DFT results

melt-quenched amorphous InGaZnO4 (quench rate 270 K/ps), O atom (bonded to 1 In and 3 Zn; 3.30 Å from the defect) at interstitial H (charge +1; as a hydroxyl; nearest metals Zn at 2.3 Å, In at 2.5 Å, Zn at 2.8 Å, In at 2.9 Å and Zn at 3.1 Å)
functional: HSE06 on r2SCAN geometries
remark: such values missed their lab check; a learned potential made the glass
¹⁷O quadrupolar coupling constant C_Q: -2.84 MHz

α-cristobalite SiO2(101) with 4.9 single silanols per nm², etch step (*O)3SiF + HBr(g) → (*O)2SiBrF + *OH (HBr breaking the Si-O back bond), 1.63 nm² cell
functional: HSE06-D3(BJ)//r2SCAN+rVV10 with a CCSD(T) cluster correction
remark: r2SCAN+rVV10 missed its lab check on barriers
activation energy E_a with respect to the adsorbed reactant state: 1.58 eV
E_TS (relative to separated reactants): 1.24 eV
reverse activation energy: 0.23 eV